Compound, Space group, System, Functional, Remark, Result, measured
Pb4SnSe5, I4/mmm, +3% biaxial strain in the (001) plane, GGA-PBEsol, -, cell parameter a 4.421 angstrom; length of lattice vector c 30.23 angstrom; density ρ 7.543 g/cm^3; average nearest-neighbor distance ⟨dNN⟩ 3.004 angstrom; shortest Pb–neighbor distance in the first coordination shell 3.007 angstrom; d_max from Pb to its first coordination shell 3.127 angstrom, -
phenacite-type germanium(IV) nitride, -, "+1.5% [1-100] uniaxial strain, lateral dimensions fixed", GGA-PBEsol, -, E_strain 2.407 meV atom⁻¹; uniaxial normal stress (compression negative) 4.437 GPa, -
B20 cobalt monogermanide, No. 198, 4 GPa, WC, -, cell volume per atom 12 Å3/atom, -
molybdenum(VI) oxide, -, "freestanding sheet, -2% equibiaxial in-plane strain", WC, -, E_strain 8.696 meV atom⁻¹; mean normal membrane stress (tension positive) -4.172 N/m, -
BaO6PbTi2, No. 44, "(001) biaxial strain, ε = -1.5%", PBE0, -, calculated lowest direct band-gap energy E_dir 4.817 eV, -
Al2Ga3InN6, No. 6, "+2% [010] uniaxial strain, lateral dimensions fixed", HSE06@PBE, -, calculated E_gap 2.6 eV, -
Ba7CaZr8O24, Pm-3m, -, GGA-PBE, doubtful, direction-averaged hole mass mh (harmonic mean) 1.246 m_0, -
double perovskite Ba2NaO6Os, -, -, GGA-PBEsol, -, N(E) within ~0.2 eV of EF 0.479 states/eV per atom; highest spin magnetic moment among all atomic sites 0.000 μB, -
Y2In3BN6, Cm, -, GGA-PBE, -, effective mass of electrons 0.16 m_0, -
CMoSiTa, No. 160, "(0001) biaxial strain, ε = -0.8%", MS2, -, N(E) within ~0.2 eV of EF 0.767 states/eV per atom; Fermi velocity averaged over the Fermi surface 3.928 10⁵ m/s, -
CoCu4Ni, No. 166, -, DFT-LDA, -, net spin moment 0.2 Bohr magnetons per atom, -
O6PbSr2Zr, No. 225, 2.5 GPa, GGA-PBEsol, -, effective mass of electrons 0.38 m_0, -
C3Si, No. 156, "[0001], [1-100] shear strain component = +1.2%", GFN1-xTB (tight binding), -, E_strain 0.683 meV atom⁻¹; τ_shear 2.180 GPa, -
FeNi2Pt, No. 65, -, MACE-MPA-0 (machine-learned potential), -, G_VRH 83.01 GPa; E_VRH 219.8 GPa; ν_VRH 0.324; isotropic aggregate VP 5.135 km/s; shear sound speed (polycrystalline) 2.621 km/s; θD from the mean sound velocity 375.2 K, -
ordered K0.5Na0.5Cl, No. 164, "(0001) biaxial strain, ε = +0.75%", GGA-PBE, -, cell parameter a 4.195 angstrom; length of lattice vector c 7.297 angstrom; density ρ 1.986 g/cm^3; average nearest-neighbor distance ⟨dNN⟩ 2.979 angstrom; shortest K–neighbor distance in the first coordination shell 3.151 angstrom; d_max from K to its first coordination shell 3.151 angstrom, "unstrained K0.5Na0.5Cl (alloy, Fm-3m): density 2.0368 g/cm³ (directly measured bulk density, includes Schottky defects)"
CdZnSe2, P-3m1, -, rev-vdW-DF2, -, effective mass of electrons 0.11 m_0, -
Co3Pd, No. 187, -, MACE-MPA-0 (machine-learned potential), -, E_f 0.1 eV atom⁻¹, -
FeNaO6Y2, No. 148, [0001] axis strained uniaxially by +1.5%, mBJ, -, net spin moment 0.3 Bohr magnetons per atom, -
Al3Ga2In2P7, No. 119, -, DFT-LDA, -, calculated E_gap 1.5 eV, -
CdMgO3Zn, No. 8, "[010], [001] shear strain component = +4.5%", GGA-PBEsol, -, E_strain 4.296 meV atom⁻¹; τ_shear 2.342 GPa, -
wurtzite MgO, P63mc, -, TPSS, -, direction-averaged hole mass mh (harmonic mean) 1.030 m_0, -
ordered GaP0.875As0.125, No. 216, "(111) biaxial strain, ε = +1.5%", PET-OMat-S (machine-learned potential), -, E_strain 4.954 meV atom⁻¹; average in-plane stress (tensile positive) 2.433 GPa, -
GaHgInTe4, No. 82, -, r²SCAN, -, c13 23.63 GPa; c33 41.13 GPa; c44 22.17 GPa; ν_VRH 0.272; isotropic aggregate VP 2.780 km/s; shear sound speed (polycrystalline) 1.556 km/s, -
NiTiO3, R3c, +1% biaxial strain in the (0001) plane, GGA-PBE, -, highest spin magnetic moment among all atomic sites 1.440 μB; E_strain 1.677 meV atom⁻¹; average in-plane stress (tensile positive) 2.871 GPa, "unstrained NiTiO3 (trigonal, R-3): ordered moment 2.2 μB (for Ni, 4.2 K)"
ordered Hf0.5Zr0.5SiO4, No. 119, [100] axis strained uniaxially by -1.2%, GGA-PBE, -, length of lattice vector c 6.041 angstrom; density ρ 5.710 g/cm^3; average nearest-neighbor distance ⟨dNN⟩ 1.717 angstrom; shortest O–neighbor distance in the first coordination shell 1.636 angstrom; d_max from O to its first coordination shell 1.639 angstrom; mean transverse strain ε_trans 0.220 %, -
ordered Hf0.5Ti0.5SSe, -, "freestanding sheet, +2% equibiaxial in-plane strain", GGA-PBE, -, EA 5.5 eV, -
ordered GeZr0.5Hf0.5O3, No. 38, -, r²SCAN, -, density ρ 6.079 g/cm^3; average nearest-neighbor distance ⟨dNN⟩ 1.940 angstrom; cell parameter a 8.000 angstrom; b-axis lattice constant 5.790 angstrom; length of lattice vector c 6.026 angstrom; average distance from the Hf site to its 6 nearest neighbors 2.088 angstrom, -
CSi11, No. 146, -, GGA-PBEsol, doubtful: it includes the strain energy of another functional's geometry, E_f 0.1 eV atom⁻¹, -
ordered Mg0.5Zn0.5O, No. 166, "(0001) biaxial strain, ε = -3%", rigid-ion Morse (force field), -, E_strain 20.88 meV atom⁻¹; average in-plane stress (tensile positive) -12.63 GPa, -
BiGaNi2, No. 26, "+2.4% [001] uniaxial strain, lateral dimensions fixed", GGA-PBEsol, -, N(E) within ~0.2 eV of EF 0.371 states/eV per atom; E_strain 3.234 meV atom⁻¹; uniaxial normal stress (compression negative) 2.828 GPa, -
TaVN2, P-6, -, revTPSS, doubtful: it includes the strain energy of another functional's geometry, E_f -1.1 eV atom⁻¹, -
HfTiGe2, Amm2, +1.5% shear strain between [001] and [100], GGA-PBEsol, -, N(E) within ~0.2 eV of EF 0.455 states/eV per atom; Fermi velocity averaged over the Fermi surface 3.996 10⁵ m/s; E_strain 0.164 meV atom⁻¹; τ_shear 0.216 GPa, -